Simulation summary

PbGd2S4 [I-42d], (100) surface by r²SCAN → ionization potential 5.02 eV
cubic boron monoarsenide(110) by r²SCAN → ionization potential 5.28 eV
orthorhombic Ga2Se3 [Imm2], (130) surface by r²SCAN+rVV10 → ionization potential 6.27 eV
CaGa2O4 [Pna21], (110) surface by r²SCAN → ionization potential 6.09 eV
orthorhombic YFO(121) [Pnma, orthorhombic] by r²SCAN+U → ionization potential 6.02 eV
Al₇O₃N₅(11-20) [R3m, rhombohedral] by r²SCAN → ionization potential 5.02 eV
La₂ThO₄Te(102) [P4/mmm, tetragonal] by r²SCAN+rVV10 → ionization potential 3.62 eV
Na6O(PO4)Cl [F-43m], (110) surface by r²SCAN+rVV10 → ionization potential 3.83 eV
ordered W₀.₅Mo₀.₅O₃(001) [P-1, triclinic] by r²SCAN+U → ionization potential 7.82 eV
Cs₃AsTe₃(001) [P2₁/m, monoclinic] by r²SCAN+rVV10 → ionization potential 3.50 eV
Ca₅Sb₂Te₂(100) [Cmce, orthorhombic] by r²SCAN+rVV10 → ionization potential 3.85 eV
HfZr₂N₄(0001) [R-3m, rhombohedral] by r²SCAN → ionization potential 6.05 eV
ZnI2Cl [C2], (001) surface by r²SCAN → ionization potential 6.51 eV
cubic scandium sesquioxide(111) [Ia-3, cubic] by r²SCAN → ionization potential 6.37 eV
HgBeSe₂(102) [I-42d, tetragonal] by r²SCAN+rVV10 → ionization potential 5.94 eV
6H-gallium monoarsenide(11-20) [P6₃mc, hexagonal] by r²SCAN+rVV10 → ionization potential 5.26 eV [observed: GaAs (phase not stated): ionisation energy 5.47 eV (photothreshold)]